Simulation summary

rhombohedral ordered HgS₀.₂Te₀.₈ in #160 by WC (remark: doubtful) → electronic DOS in a window of about ±0.2 eV centered on the Fermi energy 0.060 states/eV per atom
ScInN2 in P-6m2, +3.6% uniaxial strain along [0001], other dimensions held by r2SCANh → calculated VBM–CBM gap 1.31 eV
orthorhombic TiMo in #65, [100], [010] shear strain component = +3.38% by r2SCAN meta-GGA → electronic DOS in a window of about ±0.2 eV centered on the Fermi energy 1.114 states/eV per atom, mean Fermi speed 4.587 10⁵ m/s, strain energy E_s 2.897 meV/atom, shear stress σ_s 1.715 GPa
monoclinic MgCoGe₂N₄ in #8 by DFT (PBE) → magnetic moment 0.28 Bohr magnetons per atom